According to mBEEF, MoZr2TiN2 in Amm2 has an E_form of -1.1 eV atom⁻¹.
At the r2SCAN level, rhombohedral Nb5TiGe3 in R3, No. 146 shows an E_form of -0.1 eV atom⁻¹.
According to SOGGA, hexagonal PdNiSrSi in P63mc, No. 186 has an E_form of -0.6 eV atom⁻¹.
According to MACE-MPA-0 (machine-learned potential), Ag2HgSnS2Se2 in P1 (P1 order with 67% unlike pairs) has an E_form of -0.2 eV atom⁻¹.
At the r²SCAN+SOC level, monoclinic SrRaSTe in Cm, No. 8 (remark: doubtful: it includes the strain energy of another functional's geometry) shows an E_form of -2.1 eV atom⁻¹.
According to LDA, monoclinic CuKRbP in P21/m, No. 11 (remark: doubtful: it includes the strain energy of another functional's geometry) has an E_form of -0.3 eV atom⁻¹.
At the LDA level, Bi2Sb2Te3S3 in Pm (remark: doubtful: it includes the strain energy of another functional's geometry) shows an E_form of -0.2 eV atom⁻¹.
At the PBEsol level, Co5PtCu in I4mm shows an E_form of 0.1 eV atom⁻¹.
At the MACE-MPA-0 (machine-learned potential) level, Ba3GeO5 in P-43m shows an E_form of -2.6 eV atom⁻¹.
According to PBEsol, cubic NiPd7 in Fm-3m, No. 225 (in the ferromagnetic phase) has an E_form of 0.0 eV atom⁻¹.
According to LDA, Hf3S2SeTe3 in R3 (remark: doubtful: it includes the strain energy of another functional's geometry) has an E_form of -1.2 eV atom⁻¹.
At the SevenNet-l3i5 (machine-learned potential) level, cubic OsMn2Si in F-43m, No. 216 shows an E_form of -0.3 eV atom⁻¹.
According to r2SCAN, tetragonal Fe2Au2Sr3O5Se2 in I4/mmm, No. 139 has an E_form of -1.8 eV atom⁻¹.
According to MACE-MPA-0 (machine-learned potential), tetragonal Na2KAsO4 in I-42m, No. 121 has an E_form of -1.9 eV atom⁻¹.
According to r2SCAN, tetragonal PtFe7 in I4/mmm, No. 139 has an E_form of -0.1 eV atom⁻¹.
According to AM05, tetragonal TiZrHfSiSe8 in I-4, No. 82 (remark: doubtful: it includes the strain energy of another functional's geometry) has an E_form of -0.9 eV atom⁻¹.
According to PBEsol, rhombohedral B3Al5Sb7As in R3m, No. 160 has an E_form of 0.2 eV atom⁻¹.
At the r²SCAN+D3(BJ) level, rhombohedral LaHI2 in R3m, No. 160 shows an E_form of -1.7 eV atom⁻¹.
At the SCAN level, AgAl3 in P63/mmc (remark: doubtful: it includes the strain energy of another functional's geometry) shows an E_form of 0.1 eV atom⁻¹.
According to PBEsol, orthorhombic Ga4InN2As3 in Imm2, No. 44 has an E_form of -0.1 eV atom⁻¹.
According to PBEsol, monoclinic Co2Ti3ZrSi2 in Pm, No. 6 has an E_form of -0.6 eV atom⁻¹.
At the MACE-MPA-0 (machine-learned potential) level, monoclinic NiCe2Ge in P21/m, No. 11 shows an E_form of -0.5 eV atom⁻¹.
At the r2SCAN level, tetragonal VRu2O6 in P-421m, No. 113 shows an E_form of -1.7 eV atom⁻¹.
At the MS1 level, orthorhombic Au3Pd4V in Fmmm, No. 69 (remark: doubtful: it includes the strain energy of another functional's geometry) shows an E_form of -0.2 eV atom⁻¹.
At the PET-MAD-S 1.6 (machine-learned potential) level, tetragonal Sr2Ba2SiGe in P-4m2, No. 115 shows an E_form of -0.5 eV atom⁻¹.
According to LDA, triclinic CH3N3O2Se in P-1, No. 2 (remark: doubtful: it includes the strain energy of another functional's geometry) has an E_form of -0.1 eV atom⁻¹.
At the r2SCAN level, tetragonal Sn2CuV in P4/mmm, No. 123 (remark: not the ground state; doubtful) shows an E_form of 0.3 eV atom⁻¹.
According to PBEsol, TlHf2C MAX phase has an E_form of -0.7 eV atom⁻¹.
At the AM05 level, K2AgCuTe2 in P-6m2 shows an E_form of -0.5 eV atom⁻¹.
According to MACE-MPA-0 (machine-learned potential), cubic InRhFeZr in F-43m, No. 216 has an E_form of -0.4 eV atom⁻¹.
At the MS0 level, hexagonal Pd2Te in P63/mmc, No. 194 shows an E_form of -0.3 eV atom⁻¹.
At the HSE06+D3(BJ) level, hexagonal TiWS4 in P-6m2, No. 187 (remark: doubtful: it includes the strain energy of another functional's geometry) shows an E_form of -1.2 eV atom⁻¹.